{"compound": "NaB5C", "space_group": "No. 62", "method": "r2SCAN+rVV10", "magnetic moment [μB per atom]": 0.00}
{"compound": "CaI2", "space_group": "No. 15", "system": "temperature: 300", "method": "Boltzmann equation in PET-MAD, on a structure that the potential relaxed and DFT didn't", "mean lattice thermal conductivity at 300 K by the Boltzmann equation in a learned potential [W/(m K)]": 0.67, "lattice thermal conductivity in its best direction at 300 K by the Boltzmann equation in a learned potential [W/(m K)]": 0.94, "lattice thermal conductivity in its worst direction at 300 K by the Boltzmann equation in a learned potential [W/(m K)]": 0.44, "ratio of the best direction's lattice thermal conductivity to the worst's at 300 K by the Boltzmann equation in a learned potential": 2.16, "mean lattice thermal conductivity with one isotope of each element at 300 K by the Boltzmann equation in a learned potential [W/(m K)]": 0.67, "mean width of the phonons, as a share of their frequency, at 300 K by the Boltzmann equation in a learned potential [%]": 3.3}
{"compound": "AlB2-type ThAl2", "method": "r²SCAN", "resistivity at 300 K of a square wire 8 nm wide in r2SCAN [μΩ cm]": 72.1}
{"compound": "Sr2AuSi3", "space_group": "No. 69", "method": "r2SCAN, from the optical spectrum", "plasma energy of the free electrons [eV]": 1.75}
{"compound": "Na2AlBS4", "space_group": "I-4", "method": "r²SCAN", "electronic permittivity": 4.28}
{"compound": "12R-PbI2", "space_group": "R-3m", "method": "HSE06+D3", "magnetic moment [μB per atom]": 0.00}
{"compound": "ZrRuSi", "space_group": "No. 189", "method": "r²SCAN", "formation energy [eV per atom]": -0.99}
{"compound": "Hf2CuSb3", "space_group": "No. 115", "method": "the learned potential PET-MAD, at its own relaxed structure and not DFT's", "volume, as a learned potential alone relaxes it [Å³ per atom]": 21.83, "formation energy, as a learned potential alone relaxes it [eV per atom]": -0.384, "energy above rivals, as a learned potential alone relaxes it [meV per atom]": 59}
{"compound": "Tm4IrHg3", "space_group": "Im-3m", "method": "a learned potential, quasi-harmonic to first order, on a structure that the potential relaxed and DFT didn't", "thermal expansion along c at 300 K by a learned potential [10⁻⁶/K]": 14.8}
{"compound": "LiLu2CuTe4", "space_group": "No. 11", "method": "r2SCAN+rVV10", "magnetic moment [μB per atom]": 0.00}
{"compound": "V3Re6Be2Al", "space_group": "No. 71", "method": "r²SCAN", "formation energy [eV per atom]": -0.13}
{"compound": "LiMg2TcN4", "space_group": "Pc", "method": "HSE06", "calculated least direct gap [eV]": 3.22}
{"compound": "Th3Si5H", "space_group": "P-62m", "method": "r²SCAN", "density [g/cm³]": 7.73, "energy above competing phases [meV/atom]": 0, "cohesive energy [eV/atom]": 5.48, "states at Fermi level [per eV per atom]": 0.59}
{"compound": "vacancy-ordered double perovskite Cs2TiBr6", "method": "r2SCAN+rVV10 with independent particles and r2SCAN+rVV10's gap, where absorption reaches 1 per μm", "remark": "by direct transitions alone, 0.22 eV above the indirect gap", "photon energy at which absorption reaches 1 per μm [eV]": 2.02}
{"compound": "LiI3", "space_group": "No. 190", "method": "r2SCAN+D4, for the best-conducting or the mean polarisation", "photon energy at which transitions between bands give an ε2 of 1 for the best-conducting or the mean polarisation [eV]": 0.74, "energy of the lowest plasmon for the best-conducting or the mean polarisation [eV]": 4.55}
{"compound": "NaI", "space_group": "No. 216", "method": "r2SCAN+rVV10", "density [g/cm³]": 2.87, "energy above competing phases [meV/atom]": 116, "cohesive energy [eV/atom]": 2.65, "experiment": "NaI (Fm-3m): density 3.67 g/cm³, cohesive energy 2.6 eV per atom (from formation heats)"}